At the HISS level, a Tc-on-Zr substitution (TcZr) in baddeleyite (zirconium dioxide) (net spin 0 μB at charge +3 and 1 μB at charge +2) (remark: the host itself traps this carrier about as well; this method missed its lab check) shows a (3+/2+) defect level above the top of the valence band of 0.75 eV and a (3+/2+) defect level below the bottom of the conduction band of 5.39 eV.

At the r2SCAN with a full core hole level, an O atom (of a hydroxyl; neighbours Ga at 1.87 Å (which has 4 O), In at 2.24 Å (6 O), Zn at 2.49 Å (4 O); H at 0.973 Å; 0.97 Å from the defect) at interstitial H (charge +1; as a hydroxyl; nearest metals Ga at 2.3 Å, Ga at 2.6 Å, In at 2.7 Å, Zn at 3.0 Å and Ga at 3.2 Å) in amorphous mixed oxide of indium, gallium and zinc in the atomic proportions 1:4:1 (1 eV broadening, energy scale calibrated to ZnO's measured peak) (remark: such values missed their lab check; a learned potential made the glass) shows an O K-edge absorption onset at a cross section of 0.25 Mb of 534.18 eV, an O K-edge XAS intensity-weighted average energy (IWAE, 528–548 eV) of 539.45 eV, an energy of the 1st of 2 peaks in the oxygen K-edge X-ray absorption spectrum of 535.9 eV and a photon energy of O K-edge absorption peak 2 of 2 of 538.2 eV.

At the PW6B95-D3(BJ)//ωB97X-D3(BJ) level, the reactant complex of the gas-phase abstraction Pt(CH3)3Cp + CH3 → Pt(CH2)(CH3)2Cp + CH4 (doublet) (remark: not checked against measurements) shows a relative enthalpy ΔH at 298 K (isolated reactants taken as zero) of -3.9 kJ mol⁻¹.

At the PBEsol on HSE06 geometries level, a Co-on-La substitution (CoLa) in A-type lanthana (charge 0, spin 2, about Cs symmetry, nucleus: La with 7 O at 2.33 to 2.76 Å, 3.34 Å from the atom with the most spin, mean of 2 alike) (remark: hardly checked against measurements for such a metal; the isotropic part lacks core polarization) shows a ¹³⁹La Fermi contact hyperfine coupling of 9.31 MHz and a b(¹³⁹La) (A∥ = a$_{iso}$ + 2b) of 1.73 MHz.

At the detailed balance with unit sticking on optB88-vdW//rev-vdW-DF2 level, Al(Me-amd)Cl$_2$ on RhAl(110), mixed Al/Rh termination (Me-amd: N,N'-dimethylacetamidinate) (remark: the same calculation in rev-vdW-DF2 missed its lab check on binding energies) shows a log10 k$_{des}$ (s⁻¹) at 200 °C of 1.2.

At the transition-state theory on rev-vdW-DF2//r2SCAN+rVV10 level, the etch step (*Ge)2GeF2 + HF(g) + HF(g) → (*Ge)GeF3 + *GeH + HF(g) (HF breaking the Ge-Ge back bond, with a second HF as the proton's relay; once the site has reacted with 1 HF) on Ge(100)-(2×1), with one H on each dimer atom (1.28 nm² cell) (remark: r2SCAN+rVV10 missed its lab check on barriers; a lower path may exist) shows a log10 k (k in s⁻¹, reaction from the adsorbed state, 25 °C) of -18.9, a log10 k (k in s⁻¹, reaction from the adsorbed state, 250 °C) of -5.3 and a log10 k (k in s⁻¹, reaction from the adsorbed state, 600 °C) of 2.0.

At the r2SCAN on HSE06 geometries level, a Hf-on-Si substitution paired with a P-on-Si substitution (HfSi–PSi) in α-quartz silicon dioxide (charge 0, spin 1/2, about C1 symmetry, nucleus: Si with 4 O at 1.61 to 1.62 Å, 3.04 Å from the atom with the most spin) (remark: this charge is never the stable one) shows a net spin within the atom's Voronoi cell of 0.013 electrons.

According to r2SCAN with HSE06 band edges, interstitial W in B-Nb2O5 [C2/c] (with the pure elements as reservoirs) (remark: a lower state may be missing; an unsure finite-size correction; the guest may have taken a host atom's site; not checked against measurements) has a formation energy ΔE$_f$ with the Fermi level at the center of the bandgap of -5.29 eV and a q minimizing the formation energy E$_f$(q) at E$_F$ = E$_g$/2 above the VBM of 6 e.

According to RPBE//rev-vdW-DF2, SiH$_3$CH$_3$* → SiH$_2$CH$_3$* + H* on Cl-precovered Ni/Si-terminated NiSi(111) (6.9 Cl/nm²) (1.16 nm² cell) (remark: the saddle has no imaginary mode on a rigid slab; the surface itself rearranges; the reactant is unbound in this method, so this means little) has an energy barrier for the surface reaction from the adsorbed initial state of 0.46 eV.

According to harmonic transition-state theory on rev-vdW-DF2, Hf(NH$_3$)Cl$_4$* → HfCl$_4$* + NH$_3$* on Hf/N-terminated HfN(100) (remark: this method missed its lab check on barriers; no saddle was found on the path) has a log10(k$_1$/s⁻¹), forward step, T = 200 °C of 4.4, a log10(k$_1$/s⁻¹), forward step, T = 300 °C of 6.6, a log10(k$_1$/s⁻¹), forward step, T = 400 °C of 8.1 and a log10 of the reverse rate constant in s⁻¹ at 300 °C, per site at unit coverages of 7.2.

According to ωB97M-V/SMD//B3LYP-D4, the aqueous reaction Si(OH)$_3$-NH$_2$ + HF$_2$⁻ (Si–N scission, SiN_x cluster model) (no further explicit waters, etchant at 1 mol/L, associative path) (remark: this method missed its lab check; the change with temperature is unreliable; with so few waters the barrier may be far off; ωB97M-V's Si-N barriers are far below those from measured etch rates) has a Gibbs free energy of activation ΔG‡ at 80 °C for the greatest climb from the reactants or any previously reached minimum of 52.8 kJ mol⁻¹ and a log10 of the reaction rate per bond in 1/s from the Eyring equation at 80 °C with 1 M etchant of 5.1.

At the PBE0-D3(BJ)//ωB97X-D3(BJ) level, W(OH)Br4 + H2O → W(OH)2Br3 + HBr (gas-phase protonolysis) (remark: the same calculation in ωB97M-V missed its lab check on activation energies; strong spin-orbit coupling is left out) shows a ΔH‡ (298 K, doublet path, vs. separated reactants) of 2.5 kJ mol⁻¹.

At the PBEsol on HSE06 geometries level, Li on Ga's site next to interstitial Li in wurtzite GaN [P63mc] (charge 0, spin 1/2, about Cs symmetry, nucleus: Ga with 4 N at 1.94 to 1.95 Å, 4.36 Å from the atom with the most spin, mean of 2 alike) shows a ⁶⁹Ga quadrupole coupling constant of 2.68 MHz and a net spin within the atom's Voronoi cell of 0.001 electrons.

According to ωB97M-V//ωB97X-D3(BJ), the gas-phase abstraction Pt(CH3)2(cod) + NH2 → Pt(cyclo[CH2CH2CHCHCH2CHCHCH])(CH3)2 + NH3 (cod: 1,5-cyclooctadiene) (remark: this method missed its lab check on transition metals' reaction enthalpies) has a 298 K reaction enthalpy of -73.3 kJ mol⁻¹, a ΔG of reaction at 100 °C and 1 bar of -78.4 kJ mol⁻¹, a ΔG of reaction at 200 °C and 1 bar of -79.7 kJ mol⁻¹, a ΔG of reaction at 300 °C and 1 bar of -81.1 kJ mol⁻¹ and a ΔG of reaction at 400 °C and 1 bar of -82.6 kJ mol⁻¹.

At the LAK ΔSCF on r2SCAN geometries level, an O atom (bonded to 2 Zr at 2.11 to 2.18 Å and 1 W at 2.11 Å; 1.8 Å from the defect's centre; 2.0 Å into the orthorhombic Hf0.5Zr0.5O2 from the electrode's outer plane that the polarization points towards) at an O vacancy (2.1 Å into the orthorhombic Hf0.5Zr0.5O2 from the electrode's outer plane that the polarization points towards) in a stack of orthorhombic Hf$_{0.5}$Zr$_{0.5}$O$_2$ capacitor with W(001) electrodes and 6.0 excess oxygen atoms per nm² (remark: atoms' shifts narrowly missed their lab check; one small model of the interface; the stack has a lower, rebuilt form) shows an O 1s core-level shift relative to the same atom in the defect-free structure of 0.46 eV.

At the r2SCAN meta-GGA level, Ni migration by the interstitial mechanism in TaB2 [P6/mmm] shows a Q$_B$(Ni, TS) from Bader charge analysis of -0.43 e, a μ(Ni) at the transition state of 0 Bohr magnetons, a saddle-point relaxation volume of 18.0 Å^3, a minimum Ni-B distance at the transition state of 1.87 Å and a minimum Ni-Ta distance at the transition state of 2.13 Å.